Ti2TaMoCo12 (space group Fmm2), under 2.5 GPa / PBEsol / longest distance from Ti to its first shell of neighbours: 2.567 Å / change in volume: -1.068 %
TaTiIr10 (space group Pmmm) / r2SCAN / longest distance from Ti to its first shell of neighbours: 2.752 Å
Ti4SnS10 (space group C2/m), (001)-plane biaxial strain: +3.6% / HSE06+D3 / longest distance from Ti to its first shell of neighbours: 2.507 Å / strain normal to the (001) plane: -2.189 %
γ-trititanium pentaoxide (space group C2/c), -2.4% uniaxial deformation along [100] / r2SCAN / longest distance from Ti to its first shell of neighbours: 2.147 Å / mean transverse strain: 0.793 %
TiRhPtCu (space group Pmmm), under 1.5 GPa / r2SCAN / longest distance from Ti to its first shell of neighbours: 2.792 Å / change in volume: -0.655 %
TaTi3Co12 (space group Immm), at 3 GPa / r2SCAN (remark: doubtful) / longest distance from Ti to its first shell of neighbours: 2.588 Å / change in volume: -1.538 %
TiIrSi (space group Pnma), -0.5% uniaxial deformation along [001] / r2SCAN / longest distance from Ti to its first shell of neighbours: 2.920 Å / mean transverse strain: 0.166 %
TiNi5 (space group Cmmm), -1.5% biaxial strain in the (001) plane / r2SCAN / longest distance from Ti to its first shell of neighbours: 2.536 Å / strain normal to the (001) plane: 1.844 %
Ti2Pd2GaSb (space group Ama2) / r2SCAN / longest distance from Ti to its first shell of neighbours: 3.108 Å
TiPt3Al5 (space group Imm2), +3% uniaxial strain along [100] / r2SCAN / longest distance from Ti to its first shell of neighbours: 2.599 Å / mean transverse strain: -0.900 %
Ca4TiN4 (space group P-1), -3% uniaxial deformation along [001] / r2SCAN / longest distance from Ti to its first shell of neighbours: 1.967 Å / mean transverse strain: 1.072 %
Ti3Ru3IrPt2Sn3 (space group Imm2), +1.5% uniaxial deformation along [100] / r2SCAN / longest distance from Ti to its first shell of neighbours: 2.962 Å / mean transverse strain: -0.528 %
TaTiPtSe6 (space group Cm), under 0.5 GPa / r²SCAN+rVV10 / longest distance from Ti to its first shell of neighbours: 2.626 Å / change in volume: -1.544 %
orthorhombic TiPd martensite, +0.5% uniaxial deformation along [001] / r2SCAN / longest distance from Ti to its first shell of neighbours: 3.028 Å / mean transverse strain: -0.155 %
Ti2VTe4 (space group P-1) / PBEsol / longest distance from Ti to its first shell of neighbours: 2.894 Å
Al2TiO5 (dialuminium titanium pentaoxide) (space group Pnnm), under 5 GPa / r2SCAN / longest distance from Ti to its first shell of neighbours: 1.814 Å / change in volume: -3.066 %